Calculated properties

According to r2SCAN, YFe5 [P6/mmm] (biaxially strained by -3% in the (0001) plane) has a net magnetic moment μ of 1.80 μB/atom.
According to LDA, H2PbCr2As2O10 [C2/m] has a net magnetic moment μ of 0.35 μB/atom.
According to PBEsol, PdNi [R-3m] (+2% equibiaxial strain in (0001), other strain components zero) has a net magnetic moment μ of 0.54 μB/atom.
According to LDA, antiperovskite Fe3GaC (ferromagnetic order) has a net magnetic moment μ of 0.60 μB/atom.
At the PBEsol level, CaRuO3 [Pnma] (-1.6% uniaxial strain along [100]) shows a net magnetic moment μ of 0.23 μB/atom.
According to PBEsol, CoAg2Cu [P2/m] (on the lattice of CoNi2Cu) has a net magnetic moment μ of 0.28 μB/atom.
At the PBE level, CuNi [P-6m2] (at a pressure of 2.5 GPa) (remark: doubtful) shows a net magnetic moment μ of 0.07 μB/atom.
At the PBE level, Mn3NiCu2Al6 [P2/m] (at a pressure of 1.5 GPa) shows a net magnetic moment μ of 0.51 μB/atom.
According to TPSS, chromium diiodide (CrI2) [P21] (-3% [100] uniaxial strain) has a net magnetic moment μ of 0.00 μB/atom.
At the RPBE level, Co3NiCu [R3m] (+1.6% [0001] uniaxial strain) shows a net magnetic moment μ of 1.09 μB/atom.
At the rSCAN level, WVSeTe3 [P3m1] shows a net magnetic moment μ of 0.17 μB/atom.
According to LDA (VWN), CuMnSb [I-4m2] has a net magnetic moment μ of 0.00 μB/atom.